According to r2SCAN, NbAl3 (niobium trialuminide) (I4/mmm, tetragonal) (D0₂₂ structure, equibiaxial tensile loading of the (001) plane, plane normal stress-free) has a small-strain biaxial modulus of 349 GPa.